DFT results

Compound & Symmetry & Method & Remark & Magnetization M [μB per atom] \\
\hline
bismuth oxyfluoride & I4/m, No. 87 & HSE06 & - & 0.00 \\
Rb2NbOBr5 & I4mm, No. 107 & r2SCAN & - & 0.00 \\
Dy3ZnC & Pm-3m, No. 221 & r²SCAN+rVV10 & 4f moments left out & 0.21 \\
NaCr2F6 & P1, No. 1 & r²SCAN+U & the magnetic order is undecided & 0.00 \\